First-principles data

(100)-oriented SrRuIrSi2 surface [I-4m2, No. 119], 8.3 Å film; r2SCAN meta-GGA; average DOS within approximately ±0.2 eV of the Fermi level: 0.512 states/eV per atom
Zr3Sn, thin film exposing the (001) face, about 10 Å thick, with Ge for the outermost Sn; MGGAC; average DOS within approximately ±0.2 eV of the Fermi level: 1.031 states/eV per atom
(110)-oriented Co4PtNi4 surface [I4/mmm, No. 139], 10.6 Å film; r2SCAN meta-GGA (remark: doubtful: the run may have ended in a false, metastable or unconverged electronic or spin state); average DOS within approximately ±0.2 eV of the Fermi level: 0.833 states/eV per atom; spin polarization ratio near the Fermi energy: -62.78 %
(110)-oriented La5NS4 surface [I4/mmm, No. 139], 8.6 Å film; HISS; average DOS within approximately ±0.2 eV of the Fermi level: 0.276 states/eV per atom
(110)-oriented Ag2Cu7 surface [Immm, No. 71], 4.2 Å film; DFT (PBEsol) (remark: doubtful); average DOS within approximately ±0.2 eV of the Fermi level: 0.339 states/eV per atom
Nb5In [P4/mmm], (110) surface, 4.8 Å film; HSEsol+SOC; average DOS within approximately ±0.2 eV of the Fermi level: 1.099 states/eV per atom
(110)-oriented CuZn3Ga surface [Cmcm, No. 63], 8.1 Å film; TASK; average DOS within approximately ±0.2 eV of the Fermi level: 0.262 states/eV per atom
(110)-oriented Mn4FeAl5 surface [P4/mmm, No. 123], 7.9 Å film; HSE06 hybrid DFT; average DOS within approximately ±0.2 eV of the Fermi level: 0.346 states/eV per atom; spin polarization ratio near the Fermi energy: -25.17 %; largest local magnetic moment (spin contribution): 3.892 Bohr magnetons
Ta2W3Mo2, thin film exposing the (10-11) face, about 11 Å thick (on the ordered crystal's own axes), with Ti for the outermost Ta; DFT (PBEsol); average DOS within approximately ±0.2 eV of the Fermi level: 0.781 states/eV per atom
MoRu6, (001) film, about 12 Å thick ({210} on the underlying cubic axes), with Fe for the outermost Ru; N12; average DOS within approximately ±0.2 eV of the Fermi level: 1.177 states/eV per atom; spin polarization ratio near the Fermi energy: -9.66 %; largest local magnetic moment (spin contribution): 2.264 Bohr magnetons
ZnAl [P4/nmm]; HSE06 hybrid DFT (remark: doubtful); average DOS within approximately ±0.2 eV of the Fermi level: 0.235 states/eV per atom; mean Fermi velocity ⟨v_F⟩: 13.22 10⁵ m/s
(11-20)-oriented BaGeAs surface [P-6m2, No. 187], 13.7 Å film; HSE06 hybrid DFT; average DOS within approximately ±0.2 eV of the Fermi level: 0.198 states/eV per atom